DFT results

1. Zn2Ba4PNAs2 [Pm, no. 6]: PET-OMAD-S (machine-learned potential) volume 28.0 Å³ per atom